formula & case & theory & remark & O 1s initial-state shift vs. O bound to 2 H in H$_2$O(g) [eV] \\
\hline
α-quartz SiO$_2$(10-10) surface with vicinal silanols at 7.6 per square nanometre & O atom (bonded to O and Si of the surface) of reacted atomic O (turned into HO2 (with OH from the slab, on Si)), adsorbed at a surface density of 0.76 × 10¹⁴ per cm² & r2SCAN ΔSCF on r2SCAN+rVV10 geometries & not checked against measurements; other products may be lower & 1.98 \\
hydroxyl-terminated hexagonal La$_2$O$_3$(0001) with a surface OH density of 10.0 nm⁻² & O atom (in C4H13N2OZr; bonded to H and Zr; accepting an H bond from O) of the adsorbed product of the step O-Zr(NMe2)3* + H2O → O-Zr(NMe2)2(OH)* + HNMe2 (earlier: Zr(NMe2)4 binds at O-H and loses NMe2 as HNMe2), adsorbed at a surface density of 0.83 × 10¹⁴ per cm² & r2SCAN ΔSCF on r2SCAN+rVV10 geometries & not checked against measurements; one of several forms of this termination; the surface is metastable, as it has a lower form; the product may have lower forms & -2.57 \\